## PbCoGdSi2 in Fmm2, #42
DFT (PBEsol) results
average volume per atom: 18.4 A^3/atom